1. Cu2FS (Imma): r2SCAN meta-GGA Fermi-level DOS projected onto Cu 3d orbitals (per eV per Cu atom) 0.48, Fermi-level DOS projected onto S 3p orbitals (per eV per S atom) 0.63, Fermi-level DOS projected onto F 2p orbitals (per eV per F atom) 0.11
2. Al2RhZr6 (P-62m): r2SCAN meta-GGA bulk modulus B_0 111 GPa
3. BiErO4 (C2/c): r2SCAN meta-GGA minimum Bi–O interatomic distance 2.02 Å, minimum Er–O interatomic distance 2.25 Å
4. Al3Ir2Mg (Cmmm): r2SCAN meta-GGA electric field gradient (EFG) V_zz at magnesium nuclei 4.23 ×10²¹ V/m², electric field gradient asymmetry η at the magnesium nucleus 0.50, size of the Mg NMR quadrupolar coupling C_Q 20.3 MHz, maximum magnesium nuclear quadrupole resonance (NQR) frequency 5.85 MHz
5. In3S4 (R-3m): r²SCAN+rVV10 stiffness coefficient c11 111 GPa, stiffness coefficient c12 46.0 GPa, stiffness coefficient c13 21.9 GPa, stiffness coefficient c33 46.9 GPa, stiffness coefficient c44 13.2 GPa, stiffness coefficient c14 0.6 GPa
6. IrO6PuRb (C2/m): r²SCAN+U V/N 16.7 Å3/atom
7. RhSnV6 (Pm-3): r2SCAN meta-GGA vanadium 3d occupation number per atom 4.0, band center ε_3d − E_F of occupied V states -1.68 eV, rhodium 4d occupation number per atom 8.2, band center ε_4d − E_F of occupied Rh states -3.56 eV, tin 5s occupation number per atom 1.3, band center ε_5s − E_F of occupied Sn states -8.96 eV
8. C14H13CuN3OS (P-1): r²SCAN+rVV10 distance to the convex hull 199 meV/atom, E_coh per atom 5.00 eV/atom, ρ_calc 1.72 g cm⁻³
9. BaSb2Yb2 (P-3m1): r²SCAN+rVV10 free-carrier plasma energy without interband screening 0.99 eV, lowest principal unscreened plasma frequency 0.83 eV, lowest plasmon frequency 10.14 eV, solar absorptance of an opaque sample 73 %, VLT (10 nm film) 57 %, spectral width of the hyperbolic regime 0.00 eV
10. As4Ca3Ge (Pnma): r²SCAN+rVV10 germanium 4s occupation number per atom 1.3, centroid of the occupied Ge 4s PDOS (E_VBM = 0) -9.67 eV, germanium 4p occupation number per atom 2.6, arsenic 4s occupation number per atom 1.7, centroid of the occupied As 4s PDOS (E_VBM = 0) -10.41 eV, arsenic 4p occupation number per atom 4.2
11. orthorhombic I: r²SCAN+rVV10 n-type DOS effective mass 3.3 m_0, effective DOS N_c (T = 300 K) 1.5e+20 per cm³, spacing of the two lowest CBs 0.31 eV, hole effective mass m_h* 0.39 m_0, density of states effective mass of holes 3.8 m_0, valence band effective density of states N_v at 300 K 1.9e+20 per cm³
12. Cl6KPbY (P-31c): HSE06 hybrid DFT calculated E_gap 5.57 eV
13. Li3O6SbZn2 (C2/m): r2SCAN meta-GGA bandgap pressure coefficient α_P 36.0 meV/GPa, calculated V(dE_g/dV) -4.02 eV, calculated direct-gap volume deformation potential a_V -4.57 eV, modulus of hydrostatic compression 112 GPa
14. Ca3Ag2In (P4/mmm): r2SCAN meta-GGA real part of the dielectric function at 633 nm -6.7, ε_2 at 633 nm 6.7
15. Mg2Pd4Cu2B (I4/mmm): r2SCAN meta-GGA electric field gradient (EFG) V_zz at magnesium nuclei -0.74 ×10²¹ V/m², electric field gradient asymmetry η at the magnesium nucleus 0.00, size of the Mg NMR quadrupolar coupling C_Q 3.57 MHz, maximum magnesium nuclear quadrupole resonance (NQR) frequency 1.07 MHz, electric field gradient (EFG) V_zz at palladium nuclei 3.82 ×10²¹ V/m², electric field gradient asymmetry η at the palladium nucleus 0.78
16. CsBiCuF6 (P1): r²SCAN+U μ_0M_s 0.066 T
17. As4AuCu3La2 (P-4m2): r2SCAN meta-GGA lanthanum 5d occupation number per atom 2.1, lanthanum 4f occupation number per atom 0.2, band center ε_4f − E_F of occupied La states -2.00 eV, copper 3d occupation number per atom 9.7, band center ε_3d − E_F of occupied Cu states -3.67 eV, gold 5d occupation number per atom 9.5
18. MgTi2V (P4/mmm): r2SCAN meta-GGA μ_0M_s 0.19 T, spin polarization of the density of states at the Fermi level -43 %
19. BaBi2HgMg (P3m1): r²SCAN+rVV10 minimum Hg–Bi interatomic distance 2.95 Å, minimum Mg–Bi interatomic distance 2.97 Å, minimum Ba–Bi interatomic distance 3.54 Å
20. LaPt3Sn (P4mm): r2SCAN meta-GGA tin 5s occupation number per atom 1.4, band center ε_5s − E_F of occupied Sn states -8.22 eV, tin 5p occupation number per atom 2.7, band center ε_5p − E_F of occupied Sn states -3.66 eV
21. Pd2Te (Pnma): r2SCAN meta-GGA bulk modulus B_0 111 GPa
22. AuCa2NRh (P4/mmm): r2SCAN meta-GGA electric field gradient (EFG) V_zz at calcium nuclei -4.22 ×10²¹ V/m², electric field gradient asymmetry η at the calcium nucleus 0.40, size of the Ca NMR quadrupolar coupling C_Q 4.16 MHz, maximum calcium nuclear quadrupole resonance (NQR) frequency 0.877 MHz, electric field gradient (EFG) V_zz at rhodium nuclei -17.4 ×10²¹ V/m², electric field gradient asymmetry η at the rhodium nucleus 0.00
23. RuAuAl2 (P4/mmm): r2SCAN meta-GGA mean atoms-in-molecules (AIM) basin volume for Ru 22.9 Å3, mean atoms-in-molecules (AIM) basin volume for Au 23.6 Å3, mean atoms-in-molecules (AIM) basin volume for Al 5.5 Å3
24. Ni3Ti (P6_3/mmc): r2SCAN meta-GGA size of the Ni NMR quadrupolar coupling C_Q 11.7 MHz, maximum nickel nuclear quadrupole resonance (NQR) frequency 6.07 MHz